Within DFT-PBEsol, the Si_Al defect in B3 aluminum arsenide (charge +1) is found to have a Si-As bond length (4 nearest As atoms) of 2.40 Å and a Si–As stretching force constant for the 4 nearest As neighbors of 6.2 eV/Å².